| Compound | Case | Theory | net electric dipole at a pair distance of 2.2 Å [D] | net electric dipole at a pair distance of 2.4 Å [D] | net electric dipole at a pair distance of 2.6 Å [D] | net electric dipole at a pair distance of 2.8 Å [D] |
|---|---|---|---|---|---|---|
| isolated system of one neutral helium atom and one neutral indium atom | for the lowest state found, signed by the polarity of the indium end | scalar-relativistic r2SCAN | -0.72 | -0.49 | -0.33 | -0.22 |